{"compound": "ceria (CeO2)", "space_group": "Fm-3m", "system": "B on Ce's site", "method": "HSE", "nearest-neighbour B–O distance, charge state +1 [Å]": 1.35, "off-centre displacement of the B atom at charge +1 [Å]": 1.28}